GeIn<sub>2</sub>Te<sub>4</sub> (space group R-3m), isolated sheet, 2 layers; r²SCAN; workfunction: 5.30 eV
marcasite ruthenium diphosphide, (110) facet, 7.7 Å film; GGA-PBEsol; workfunction: 4.87 eV
disilicon carbide (space group C222<sub>1</sub>), (010) facet, 3.7 Å film; GGA-PBEsol (remark: doubtful); workfunction: 4.40 eV
InAlBi2 (space group R-3m), (11-20) surface, 8.5 Å film; GGA-PBE; workfunction: 4.16 eV
WMo<sub>2</sub> (space group Fmmm), (001) facet, 20.2 Å film; rev-vdW-DF2; workfunction: 4.73 eV
WSTe (space group R3m), isolated sheet, 2 layers; rev-vdW-DF2 (remark: doubtful); workfunction: 5.75 eV
WC-type niobium(III) nitride (space group P-6m2), (11-20) facet, 11.7 Å film; r2SCAN+rVV10; workfunction: 4.23 eV; vs observed: NbN (phase not stated): work function = 3.92 eV
γ-TiCu, (100) facet, 6.3 Å film; GGA-PBEsol; workfunction: 3.67 eV
Sb3GaSe4Te2, P substituting for Se (site 1 of 4) in a sheet, 1 in 8; GGA-PBE (remark: doubtful); workfunction: 4.95 eV
GeBi<sub>2</sub>Te<sub>4</sub> (space group R3m), isolated sheet, 2 layers; rev-vdW-DF2 (remark: doubtful); workfunction: 5.45 eV
CoNiGeSi (space group Pmm2), (110) facet, 4.4 Å film; GGA-PBEsol; workfunction: 4.93 eV
3R-calcium disilicide (space group R-3m), (10-11) facet, 6.5 Å film; r²SCAN; workfunction: 4.02 eV